crystal & space group & case & method & result \\
\hline
trigonal In₂Al₄P₃As₃ & P3m1 & - & LDA & electron effective mass m* 0.32 m_e \\
orthorhombic BaCdO₂ & Pnma & cell parameters taken from SrCdO₂ & r2SCAN+D4 & static relative permittivity 12.7 \\